Calculated properties

TaPt6Sn [P4/mmm, #123] / MACE-MPA-0 (machine-learned potential) / formation energy -0.5 eV per atom
Ag4Hg2SiGeSe4Te4 [C2, #5] / hybrid DFT (HSE06) / lattice parameter a 8.893 Å / lattice parameter b 11.88 Å / unit-cell parameter c 8.864 Å / ρ 6.240 g/cm^3 / average nearest-neighbor distance ⟨d_NN⟩ 2.534 Å / β (conventional cell) 91.20 °
Bi8Te3 [R-3m], -1.5% biaxial strain in the (0001) plane / hybrid DFT (HSE06) / calculated band gap 0.0 eV
UFeSe3 [Cmcm, #63] / EV93 / density of states within about 0.2 eV of the Fermi energy 1.104 states/eV per atom / spin polarisation near the Fermi level 56.61 % / largest local magnetic moment (spin contribution) 2.180 μ_B
TaSn2S4Se2 [C2/m] / rev-vdW-DF2 / formation energy -0.6 eV per atom
NbMo11 [Immm, #71] / MACE-MPA-0 (machine-learned potential) / formation energy 0.0 eV per atom
C7H9NO6S [P-1, #2], at 1.5 GPa / r²SCAN+D3(BJ) / maximum first-shell S–neighbour separation r_max 1.569 Å / ΔV/V_0 -6.110 %
Pb4CdS2Se3 [R3m, #160] / DFT-PBEsol / volume 26 Å^3/atom